Calculated properties

Formula & Symmetry & Theory & Remark & Net magnetic moment [μB/atom] \\
\hline
BaMg$_{3}$SnBiF & P4/nmm, no. 129 & r2SCAN & - & 0.00 \\
CuInTe2 & I-42d & HSE06 & - & 0.00 \\
LaPd3Se4 & Pm-3n & r2SCAN+rVV10 & - & 0.00 \\
K$_{4}$FeCrO$_{8}$ & Cm, no. 8 & r2SCAN+U & the magnetic order is undecided & 0.00 \\
Nb5Ga4 & P63/mcm & r2SCAN & - & 0.00 \\
YNi2B2C & I4/mmm & r2SCAN & - & 0.00 \\
Y3Pd & Pnma & r2SCAN & - & 0.18 \\
SrAl2Se4 & Cccm & r2SCAN & - & 0.00 \\
YCu$_{2}$HgP$_{2}$ & P$\bar{3}$m1, no. 164 & r2SCAN & - & 0.00 \\
CdAl$_{2}$PoTe$_{3}$ & P3m1, no. 156 & HSE06+D3 & - & 0.00 \\
PoOBr$_{2}$ & Cmcm, no. 63 & r2SCAN+rVV10 & - & 0.00 \\
ThOsIrP$_{2}$ & P4/nmm, no. 129 & r2SCAN & - & 0.00 \\
KClF$_{6}$ & R$\bar{3}$m, no. 166 & r2SCAN & - & 0.00 \\
KPt2 & P6/mmm & PBE & - & 0.28 \\
Cs$_{3}$Bi$_{2}$Cl$_{9}$ & P$\bar{3}$m1, no. 164 & r2SCAN+rVV10 & - & 0.00 \\
Y$_{2}$Zr$_{3}$Si$_{3}$ & Cmcm, no. 63 & r2SCAN & - & 0.00 \\
zincblende ZnPo & - & r2SCAN+rVV10 & - & 0.00 \\
MgIn2Se4 & R-3m & HSE06+D3 & - & 0.00 \\
LiB & P6$_{3}$/mmc, no. 194 & PBE & - & 0.00 \\
ordered Sr$_{0.5}$Ca$_{0.5}$Al$_{2}$ & F$\bar{4}$3m, no. 216 & r2SCAN & - & 0.00 \\
NdBeSi & P6$_{3}$/mmc, no. 194 & r2SCAN & 4f moments left out & 0.00 \\
SrNiSn$_{2}$ & Cmcm, no. 63 & PBE & - & 0.00 \\
LaNiGaGe$_{2}$ & I4mm, no. 107 & r2SCAN & - & 0.00 \\
NaPt$_{3}$B & Pm$\bar{3}$m, no. 221 & r2SCAN+rVV10 & - & 0.00 \\